MnPb3Se2Te2 (space group Pm) / DFT (PBEsol) (remark: not the ground state) / maximum local spin moment 4.148 Bohr magnetons
HfVTi2O8 (space group #65), under uniaxial strain of +1.6% in the [100] direction, other dimensions fixed / vdW-DF-C09 / maximum local spin moment 0.832 Bohr magnetons
AgCuCr2O4 (space group C2/m) / r2SCAN meta-GGA / maximum local spin moment 2.868 Bohr magnetons
LaMn2PbO6 (space group #155) / PBE+U / maximum local spin moment 3.700 Bohr magnetons